{"compound": "IrPt6Pd", "space_group": "P4/mmm", "method": "WC", "DOS within ~0.4 eV of EF [states/eV per atom]": 1.486}
{"compound": "Sn3Ge4Si5", "space_group": "Cm", "system": "neutral Si vacancy (next to 1 Ge and 3 Sn), 24-atom cell", "method": "DFT (LDA)", "DOS within ~0.4 eV of EF [states/eV per atom]": 0.209}
{"compound": "La2Rh2Pd4B", "space_group": "P4/mmm", "system": "neutral Pd vacancy (13-fold site), 36-atom cell", "method": "r2SCAN+SOC", "DOS within ~0.4 eV of EF [states/eV per atom]": 0.194}
{"compound": "Nb4AlC3 MAX phase", "system": "substitutional Cd impurity at the Nb site (3-fold site), doped with 4.17% cadmium", "method": "HSE12s+SOC", "DOS within ~0.4 eV of EF [states/eV per atom]": 0.231}
{"compound": "MoZn3", "space_group": "Pm-3m", "system": "neutral Zn vacancy, 32-atom supercell", "method": "DFT (LDA)", "DOS within ~0.4 eV of EF [states/eV per atom]": 0.303}
{"compound": "TaW4MoN6", "space_group": "P3m1", "system": "neutral N vacancy (site 3 of 6), 48-atom supercell", "method": "DFT-HSE06", "DOS within ~0.4 eV of EF [states/eV per atom]": 0.505}
{"compound": "Y2Pd4InGe3", "space_group": "C222", "system": "substitutional Ta impurity at the Y site, substitution level 1/6", "method": "DFT-HSE06", "DOS within ~0.4 eV of EF [states/eV per atom]": 0.410}
{"compound": "Ca6Mg2O", "space_group": "Fm-3m", "method": "DFT-PBEsol", "DOS within ~0.4 eV of EF [states/eV per atom]": 0.844}
{"compound": "ZrRu6P4", "space_group": "P-6m2", "method": "r2SCAN+D3(BJ)", "DOS within ~0.4 eV of EF [states/eV per atom]": 0.348}
{"compound": "RuNi3Al4", "space_group": "P4/mmm", "method": "DFT-r2SCAN", "DOS within ~0.4 eV of EF [states/eV per atom]": 0.416}
{"compound": "Mg2Pt4AlSi3", "space_group": "P-4m2", "method": "r2SCAN+SOC", "DOS within ~0.4 eV of EF [states/eV per atom]": 0.377}
{"compound": "Ca3Ag2Al9", "space_group": "C2/m", "method": "optB88-vdW", "DOS within ~0.4 eV of EF [states/eV per atom]": 0.271}
{"compound": "MoCo5PtAl", "space_group": "Amm2", "method": "HISS", "DOS within ~0.4 eV of EF [states/eV per atom]": 0.317, "near-EF spin polarization [%]": -16.79, "highest spin magnetic moment among all atomic sites [μB]": 1.926}
{"compound": "MgAg6Al", "space_group": "P-6m2", "system": "neutral N interstitial, 24-atom cell", "method": "DFT-PBEsol", "DOS within ~0.4 eV of EF [states/eV per atom]": 0.273}
{"compound": "TaSi3Ge4", "space_group": "P-43m", "method": "DFT-HSE06", "DOS within ~0.4 eV of EF [states/eV per atom]": 0.328}
{"compound": "SnPt3Se8", "space_group": "P-3m1", "method": "r2SCAN+SOC", "DOS within ~0.4 eV of EF [states/eV per atom]": 0.136}
{"compound": "TaNbC2", "space_group": "P31m", "system": "neutral native Ta interstitial, 36-atom supercell", "method": "DFT-PBEsol", "DOS within ~0.4 eV of EF [states/eV per atom]": 0.472}
{"compound": "Ba7YAu2Ga2", "space_group": "I4/mmm", "system": "close pair", "method": "DFT-PBEsol", "DOS within ~0.4 eV of EF [states/eV per atom]": 0.980}
{"compound": "YZr2N3", "space_group": "I4/mmm", "system": "substitutional C impurity at the N site (next to 1 Y and 5 Zr), substitution level 1/15", "method": "DFT-r2SCAN", "DOS within ~0.4 eV of EF [states/eV per atom]": 0.238}
{"compound": "LuAuAl", "space_group": "P31m", "system": "substitutional Y impurity at the Lu site, substitution level 1/9", "method": "DFT (LDA)", "DOS within ~0.4 eV of EF [states/eV per atom]": 0.505}
{"compound": "LaTi2AlO6", "space_group": "Pmc21", "system": "neutral O vacancy (site 3 of 4), 40-atom cell", "method": "DFT-HSE06", "DOS within ~0.4 eV of EF [states/eV per atom]": 0.192}
{"compound": "HfRu2FeC", "space_group": "P2/m", "system": "substitutional Zr impurity at the Hf site, substitution level 1/6", "method": "DFT-PBEsol", "DOS within ~0.4 eV of EF [states/eV per atom]": 0.511}
{"compound": "Ni2InBi", "space_group": "P-6m2", "system": "Sn substituting for Bi (site 1 of 2), 1 in 9", "method": "DFT (LDA)", "DOS within ~0.4 eV of EF [states/eV per atom]": 0.654}
{"compound": "Sr2Pt4NiGe3", "space_group": "P-4m2", "method": "DFT-r2SCAN", "DOS within ~0.4 eV of EF [states/eV per atom]": 0.667}
{"compound": "Ni5Sb2", "space_group": "P-1", "system": "substitutional Au impurity at the Ni site (site 3 of 4), substitution level 1/20", "method": "HISS", "remark": "doubtful: the cells may differ in a second way, such as a distortion that only some of them made, so their differences needn't come from the stated change", "DOS within ~0.4 eV of EF [states/eV per atom]": 0.419}
{"compound": "PtZnAg7", "space_group": "Imm2", "method": "DFT (LDA)", "DOS within ~0.4 eV of EF [states/eV per atom]": 0.252}
{"compound": "HfGaAl2", "space_group": "I4/mmm", "system": "neutral Ga antisite on the Al site, 36-atom supercell", "method": "r2SCAN+D3(BJ)-ATM", "DOS within ~0.4 eV of EF [states/eV per atom]": 0.278}
{"compound": "Y2TaNbSi2", "space_group": "P-4m2", "system": "neutral native Nb interstitial, 24-atom supercell", "method": "DFT-HSE06", "DOS within ~0.4 eV of EF [states/eV per atom]": 0.595}
{"compound": "ScCoCuSn", "space_group": "F-43m", "system": "neutral Sc vacancy, 32-atom supercell", "method": "DFT-PBEsol", "DOS within ~0.4 eV of EF [states/eV per atom]": 0.766}
{"compound": "SrCuP", "space_group": "P-6m2", "system": "substitutional Ba impurity at the Sr site, substitution level 1/8", "method": "r2SCAN+SOC", "DOS within ~0.4 eV of EF [states/eV per atom]": 0.204}
{"compound": "CoNi2AuN", "space_group": "P4/mmm", "method": "DFT-PBEsol", "DOS within ~0.4 eV of EF [states/eV per atom]": 1.132, "near-EF spin polarization [%]": -42.27, "highest spin magnetic moment among all atomic sites [μB]": 1.302}
{"compound": "Ba4PdCuZn2", "space_group": "P-6m2", "method": "vdW-DF3-opt1", "DOS within ~0.4 eV of EF [states/eV per atom]": 0.869}